XeF2 adsorbed on hydroxylated hexagonal La2O3(0001), with 10.0 OH per nm², coverage 0.83 per nm², intact / r2SCAN+rVV10 (remark: one of several forms of this termination; the surface is metastable, as it has a lower form; at best metastable, as a reacted form is lower in r2SCAN+rVV10) / Bader charge on the adsorbate (net, positive for electron loss): -0.05 e / VL shift upon adsorption: 0.00 eV
Ta((CH3)3CN)(CH3NCH2)(N(CH3)2)2 adsorbed on Al-terminated Al3Ta(110) / rev-vdW-DF2 / Bader charge on the adsorbate (net): -2.06 e / Δφ on adsorption at 1.86 nm² per adsorbate: -0.62 eV / ω_max of the adsorbate (harmonic): 3085 1/cm
SiBr3/Mo(321) / rev-vdW-DF2 (remark: some starts fell apart, so it may be short-lived) / Bader charge on the adsorbate (net): -0.73 e / Δφ on adsorption at 1.11 nm² per adsorbate: -0.40 eV / ω_max of the adsorbate (harmonic): 260 1/cm
Co(cyclo[CCHCHCHCH])(CO)2 adsorbed on Co/Si-terminated CoSi2(110) / rev-vdW-DF2 / Bader charge on the adsorbate (net): -1.09 e / Δφ on adsorption at 1.62 nm² per adsorbate: -0.24 eV / ω_max of the adsorbate (harmonic): 3152 1/cm
Co/Si-terminated CoSi(100) with adsorbed SiF2N(CH3)2 / rev-vdW-DF2 / Bader charge on the adsorbate (net): -0.21 e / Δφ on adsorption at 1.17 nm² per adsorbate: -0.17 eV / ω_max of the adsorbate (harmonic): 3034 1/cm
H2O adsorbed on the Rh(111) surface precovered with 11.9 × 10^14 O atoms/cm², 1.01 nm² cell / rev-vdW-DF2 / Bader charge on the adsorbate (net): 0.13 e / change in surface work function after adsorption: -0.68 eV / ω_max of the adsorbate (harmonic): 3606 1/cm
CH2C(O)CHCO/Ni(111) / rev-vdW-DF2 / Bader charge on the adsorbate (net): -1.14 e / Δφ on adsorption at 0.85 nm² per adsorbate: -0.33 eV / ω_max of the adsorbate (harmonic): 3025 1/cm
InCl3 on the bare TiN(100) surface, coverage 0.86 per nm², intact / r2SCAN+rVV10 (remark: partly dissociated, with a bond stretched by over 18%) / Bader charge on the adsorbate (net, positive for electron loss): -1.44 e / Φ(with adsorbate) − Φ(without adsorbate): 1.34 eV
SiMe3(NMe2) adsorbed on β-Si3N4(0001) with 6.0 OH and 6.0 NH per nm², coverage 0.67 per nm², intact / r2SCAN+rVV10 (remark: the surface is metastable, as it has a lower form) / Bader charge on the adsorbate (net, positive for electron loss): 0.13 e / VL shift upon adsorption: -0.91 eV
Mo((CH3)3CNH2)(NH) adsorbed on Mo/N-terminated β-Mo2N(001) / rev-vdW-DF2 / Bader charge on the adsorbate (net): -0.14 e / Δφ on adsorption at 1.08 nm² per adsorbate: -1.25 eV / ω_max of the adsorbate (harmonic): 3387 1/cm
Ta(NMe2)5 adsorbed on bare monoclinic ZrO2(-111), coverage 0.75 per nm², intact / r2SCAN+rVV10 (remark: partly dissociated, with a bond stretched by over 18%) / Bader charge on the adsorbate (net, positive for electron loss): 0.02 e / VL shift upon adsorption: -0.89 eV
BH2/Ir(111) / rev-vdW-DF2 / Bader charge on the adsorbate (net): 0.16 e / Δφ on adsorption at 1.03 nm² per adsorbate: -0.25 eV / ω_max of the adsorbate (harmonic): 1748 1/cm
OH adsorbed on AlN(0001), with NH2 on three in four of the top Al atoms and NH3 on the rest, coverage 1.00 per nm², intact / r2SCAN+rVV10 (remark: the slab has an unscreened polarization field) / Bader charge on the adsorbate (net, positive for electron loss): -0.41 e / VL shift upon adsorption: 0.41 eV / magnitude of the net Hirshfeld spin moment on the adsorbate: 0.53 μB
CCHCHCHC(C)CHC* on CO-precovered Ru(0001), 3.9 CO nm⁻², 1.02 nm² cell / rev-vdW-DF2 / Bader charge on the adsorbate (net): -1.23 e / change in surface work function after adsorption: -0.54 eV / ω_max of the adsorbate (harmonic): 3078 1/cm
bromine adatom on the Si-terminated (111) facet of C54-type TiSi2 already carrying 8.8 adsorbed Si atoms per nm², 1.36 nm² cell / rev-vdW-DF2 / Bader charge on the adsorbate (net): -0.61 e / change in surface work function after adsorption: 0.06 eV / ω_max of the adsorbate (harmonic): 191 1/cm
RuO4 + bare rutile TiO2(110) system, coverage 0.87 per nm², intact / r2SCAN+rVV10 / Bader charge on the adsorbate (net, positive for electron loss): -0.04 e / VL shift upon adsorption: -0.52 eV
Al(acac)I adsorbed on Al/Rh-terminated RhAl(110), acac: acetylacetonate / rev-vdW-DF2 (remark: a pose with a barely broken bond is lower; some starts fell apart, so it may be short-lived) / Bader charge on the adsorbate (net): 0.68 e / Δφ on adsorption at 1.01 nm² per adsorbate: -1.06 eV / ω_max of the adsorbate (harmonic): 3119 1/cm
Si(nPr)(OMe)3 adsorbed on bare Cu2O(111), coverage 0.81 per nm², intact / r2SCAN+rVV10 / Bader charge on the adsorbate (net, positive for electron loss): 0.17 e / VL shift upon adsorption: -0.77 eV
ring species cyclo[CH(SiI)CHCHCHCH] adsorbed on Si-terminated PtSi(011), axes ordered b < a < c / rev-vdW-DF2 (remark: some starts fell apart, so it may be short-lived) / Bader charge on the adsorbate (net): -0.79 e / Δφ on adsorption at 1.58 nm² per adsorbate: -0.32 eV / ω_max of the adsorbate (harmonic): 3099 1/cm
CO adsorbate on 4H-SiC(0001) with a complete Si–H termination layer, coverage 1.02 per nm², intact / r2SCAN+rVV10 / Bader charge on the adsorbate (net, positive for electron loss): -0.01 e / VL shift upon adsorption: 0.00 eV
FeCp2 adsorbed on bare Cu(111), coverage 1.14 per nm², intact / r2SCAN+rVV10 / Bader charge on the adsorbate (net, positive for electron loss): 0.03 e / Φ(with adsorbate) − Φ(without adsorbate): -1.12 eV
NO on free-standing monolayer MoS2 with 1/16 of the top-layer S atoms removed, coverage 0.72 per nm², intact / r2SCAN+rVV10 / Bader charge on the adsorbate (net, positive for electron loss): -0.87 e / VL shift upon adsorption: 0.14 eV / magnitude of the net Hirshfeld spin moment on the adsorbate: 0.58 μB
CO2 on an otherwise clean Co(0001) surface, coverage 1.19 per nm², intact / r2SCAN+rVV10 / Bader charge on the adsorbate (net, positive for electron loss): -0.05 e / Φ(with adsorbate) − Φ(without adsorbate): -0.14 eV / magnitude of the net Hirshfeld spin moment on the adsorbate: 0.03 μB
NH3 adsorbed on hydroxylated tetragonal SrTiO3(001), SrO-ended, with 3.3 OH that bridge two Sr and 3.3 lattice OH per nm², coverage 0.83 per nm², intact / r2SCAN+rVV10 (remark: the real surface's reconstruction is left out; the surface is metastable, as it has a lower form) / Bader charge on the adsorbate (net, positive for electron loss): 0.00 e / VL shift upon adsorption: -0.25 eV